Simulation summary

| compound | system | functional | remark | result |
|---|---|---|---|---|
| Ti located at the Σ5 (001) twist grain boundary of fcc Ir | one solute atom per 0.74 nm² | RPBE | only its sign in r2SCAN was checked against measurements | Rice-Wang change in the work of separation per solute atom (negative if embrittling) (solute at its most stable site on either fracture surface) -0.14 eV |
| amorphous InGaZnO_x (In/Ga/Zn molar ratio 2/1/1) | In atom (bonded to 5 O; 3.49 Å from the defect) at an O vacancy holding one H (charge -1; as H on metal; the missing O was bonded to 2 Ga and 1 Zn; nearest metals Ga at 1.7 Å, Ga at 1.9 Å, Zn at 2.4 Å, Ga at 2.6 Å and Ga at 3.7 Å) | r²SCAN | such values missed their lab check, which had only other elements; a learned potential made the glass; the structure isn't a minimum in HSE06; metals trap two of the electrons, and in HSE06 such forms are almost never as stable as charge +1 | quadrupole coupling C_Q of ¹¹⁵In -334 MHz; field-gradient asymmetry η 0.28 |
| aqueous-phase ligand exchange [Co(C3H2O4)(H2O)4] + C3H2O4²⁻ → [Co(C3H2O4)2(H2O)2]²⁻ + 2 H2O | ligand, in any protonation state: malonate | ωB97M-V/SMD//B3LYP-D4 with no outer waters | this method missed its lab check; the method's mean absolute error on like measurements is 8.1 log units | log10 of the binding constant at 25 °C 10.3; standard Gibbs energy of reaction at 25 °C -58.9 kJ/mol |
| amorphous indium-gallium oxide (3:1 In:Ga) | In atom (bonded to 6 O; 3.53 Å from the defect) at an O vacancy holding two H (charge 0; as two H on metals; the missing O was bonded to 2 In and 2 Ga; nearest metals Ga at 2.1 Å, In at 2.1 Å, Ga at 2.2 Å, In at 2.5 Å and Ga at 3.3 Å) | HSE06 on r2SCAN geometries | such values missed their lab check, which had only other elements; a learned potential made the glass | quadrupole coupling C_Q of ¹¹⁵In -113 MHz |
| a-InGaZnO4 cooled at a rate of 270 × 10¹² K/s | In atom (bonded to 6 O; 3.97 Å from the defect) at an O vacancy holding one H (charge -1; as H on metal; the missing O was bonded to 2 In and 2 Ga; nearest metals Ga at 1.8 Å, Ga at 2.3 Å, In at 2.5 Å, Zn at 3.4 Å and In at 3.5 Å) | r²SCAN | not checked against measurements; a learned potential made the glass; the structure isn't a minimum in HSE06; it may ionize in a larger cell; metals trap two of the electrons, and in HSE06 such forms are almost never as stable as charge +1; includes a lasting rearrangement of the glass; without the cell's charged background, about 0.2 eV higher per unit of positive charge; with the core hole its sign may differ | initial-state In 1s binding-energy shift (relative to its element's mean in the defect-free film) -0.25 eV; initial-state In 1s binding-energy shift (relative to the same atom without the defect) -0.06 eV |
| m-HfO2 | gold dopant on a hafnium site, net spin 1 μB at charge -4 and 0 μB at charge -5 | DD-r2SCAN | it has rearranged away from the named sites; one charge is never the lowest (negative U); an unsure charge correction; such barriers missed their lab check, and real ones can be far lower | classical capture barrier from the configuration-coordinate curves (electron capture at charge -4) 0.03 eV; Marcus capture barrier (electron capture at charge -4) 0.05 eV |
| bare monoclinic-phase ZrO2 (-111) substrate | O atom (bonded to Mo) of intact adsorbed MoO2Cl2, coverage 0.75 per nm² | HSE06 ΔSCF on r2SCAN+rVV10 geometries | not checked against measurements; at best metastable, as a reacted form is lower | core-level O 1s binding-energy shift (relative to O bonded to Mo in gaseous MoO2Cl2) -2.41 eV |
| antipolar orthorhombic (Pbca) HfO2 with La on 6.25% of the cation sites, Sc on 6.25% of the cation sites and compensating vacancies on 3.12% of the O sites | stress-free, one quasi-random Hf28La2Sc2O62 cell | r2SCAN+rVV10 | not checked against measurements | energy relative to the polar Pca21 phase -13.4 meV per formula unit |
| the gas-phase reaction H2O + Si(CH3)(OSiH3)3 → CH4 + Si(OH)(OSiH3)3 | second reactant: a molecular model of a methyl; surface modeled: a low-k organosilicate | ωB97X-D3(BJ) | - | reaction entropy at 298 K and 1 bar 11.0 J/(mol K); zero-point contribution to the reaction enthalpy 1.1 kJ/mol |
| gas-phase ligand-exchange reaction PtCl2(CO)2 + SiH3N(CH3)2 → Pt(N(CH3)2)Cl(CO)2 + SiH3Cl | - | transition-state theory with Eckart tunneling on r2SCAN-D4//ωB97X-D3(BJ) | not checked against measurements | log10 of the rate constant in cm³ molecule⁻¹ s⁻¹ (100 °C, high-pressure limit) -23.6; log10 of the rate constant in cm³ molecule⁻¹ s⁻¹ (200 °C, high-pressure limit) -22.1; log10 of the rate constant in cm³ molecule⁻¹ s⁻¹ (300 °C, high-pressure limit) -21.1; log10 of the rate constant in cm³ molecule⁻¹ s⁻¹ (400 °C, high-pressure limit) -20.4 |
| IrCl3···HI precursor complex on the gas-phase protolysis pathway to IrCl2I + HCl | triplet | PBE0-D3(BJ)//ωB97X-D3(BJ) | not checked against measurements; strong spin-orbit coupling is left out | enthalpy at 298 K relative to the separated reactants -77.8 kJ/mol |
| gas-phase DI process e⁻ + AlH2(AsH3) → 2e⁻ + AlH2⁺ + AsH3 | - | B2GP-PLYP-D3(BJ)//ωB97X-D3(BJ) | not checked against measurements | thermochemical threshold energy at 0 K 7.50 eV |